First-principles data

According to B3LYP, Zn2HfO4 (space group P4122) has a cell volume per atom of 12.1 Å^3/atom.

According to DFT-r2SCAN, H10B2N2 (hydrazine bisborane) (space group Pc, No. 7) has a shear modulus G of 6 GPa and a Young's modulus E of 15 GPa.

According to r2SCAN+rVV10, KNb5Te8 (space group C2/m, No. 12) has a width of the energy window where the principal components of Re ε differ in sign of 0.00 eV, a CIELAB chroma C*_ab of 3, a CIELAB lightness of 69, a CIE a* of 3, a CIELAB yellow-blue coordinate b* of 1 and a minimum plasma energy over polarizations of 0.58 eV.

According to DFT-HSE06, KMgAs (space group P4/nmm, No. 129) has a formation enthalpy of -0.78 eV/atom.

According to DFT-r2SCAN, CaAu2O4 (space group I41/a, No. 88) has a shear modulus G of 53 GPa and a Young's modulus E of 138 GPa.

According to DFT-r2SCAN, Sr2EuCu3O7 (space group Pmmm, No. 47) has a formation enthalpy of -1.95 eV/atom.

At the r2SCANh level, PbZrO4 (space group I41/a) shows a calculated band gap of 2.93 eV.

At the DFT-r2SCAN level, La4N3H (space group Cmmm, No. 65) shows a net magnetization of 0.00 μB per atom.

At the r2SCAN+rVV10 level, NaCd2 (space group P6/mmm, No. 191) shows a cell volume per atom of 23.1 Å^3/atom.

According to DFT-r2SCAN, Ca5P8 (space group C2/m, No. 12) has a shear modulus G of 42 GPa and a Young's modulus E of 100 GPa.

According to DFT-r2SCAN, Rb2S5 (dirubidium pentasulfide) (space group P212121, No. 19) has a r2SCAN-calculated ε_inf of 3.94.

According to r2SCAN+rVV10, Cd2ZnTe3 (space group Cc, No. 9) has a volumetric mass density of 5.77 g/cm^3, a formation energy with respect to competing phases of 4 meV atom⁻¹ and an energy of cohesion of 2.49 eV/atom.

At the DFT-r2SCAN level, calcium ferrite-type magnesium aluminum oxide shows a largest eigenvalue of κ_lat (r2SCAN, phonon BTE, T = 300 K) of 16.35 W/(m K) and a relative increase in r²SCAN κ_lat at T = 300 K on removing phonon-isotope scattering of 0.92 %.

At the r2SCAN+U+rVV10 level, Gd2Mo3O12 (space group C2/c) shows a calculated E_g^dir of 3.66 eV and a calculated band gap including spin-orbit coupling of 3.66 eV.

According to DFT-HSE06, perovskite Mn2CrSbO6 has a calculated E_g^dir of 3.59 eV.

At the DFT-r2SCAN level, BaMg3Hg2 (space group C2/m, No. 12) shows a net magnetization of 0.00 μB per atom.

At the Boltzmann equation in r2SCAN level, Li4Ti3Sn2O12 (space group C2/c) (temperature: 300) shows a Tr(κ_L)/3 at 300 K from DFT (r2SCAN) and the Boltzmann transport equation of 2.57 W/(m K), a κ_lat along the lowest-conductivity axis (T = 300 K, r²SCAN) of 2.15 W/(m K), a lattice thermal conductivity anisotropy ratio κ_max/κ_min at 300 K (BTE, r2SCAN) of 1.39, a ⟨Γ/ω⟩ (phonon BTE, r2SCAN, 300 K) of 5.44 % and a fraction of the phonon thermal conductivity carried by interband tunneling at 300 K (r2SCAN BTE) of 30.65 %.

According to r2SCAN with the coupling to phonons, LuZnSn (space group P63/mmc, No. 194) has a r2SCAN Sommerfeld coefficient of 1.15 mJ/(mol K²).

According to r2SCAN, from the optical spectrum, VFe2B4 (space group Immm, No. 71) has a free-carrier plasma frequency ω_p of 2.60 eV.

At the DFT-r2SCAN level, the (110) surface of NaCa2OsO6 (space group P21, No. 4) shows a specific surface energy of 0.94 J m-2.

At the DFT-r2SCAN level, HfZr2 (space group P6/mmm, No. 191) shows an intermediate principal plasma energy normalized to the largest of 0.91, a solar absorptance of a flat surface of 41 %, a visible light transmission (VLT) at 200 nm film thickness of 0.00 %, a −Re(ε)/Im(ε) at a wavelength of 555 nm of 0.00, an optical reflectance for 555 nm light of 55 % and a 555 nm reflectivity contrast between light polarizations of 5 points.

At the DFT-r2SCAN level, Er4Ni3Si (space group Pmm2, No. 25) shows a volumetric mass density of 9.17 g/cm^3, a formation energy with respect to competing phases of 30 meV atom⁻¹ and an electronic density of states at the Fermi level N(E_F) of 0.63 per eV per atom.

According to r2SCAN+rVV10, CdSiBi2 (space group I-42d, No. 122) has a volumetric mass density of 7.01 g/cm^3, a formation energy with respect to competing phases of 231 meV atom⁻¹, an energy of cohesion of 2.58 eV/atom and an electronic density of states at the Fermi level N(E_F) of 0.01 per eV per atom.

According to Boltzmann equation in r2SCAN, Ac2MnO5 (space group Pnma) (temperature: 500) (remark: without scattering by spins) has a Tr(κ_L)/3 at 500 K from DFT (r2SCAN) and the Boltzmann transport equation of 1.35 W/(m K), a r2SCAN BTE phonon thermal conductivity κ_ph in the direction of poorest heat conduction at 500 K of 1.00 W/(m K) and a lattice thermal conductivity anisotropy ratio κ_max/κ_min at 500 K (BTE, r2SCAN) of 1.82.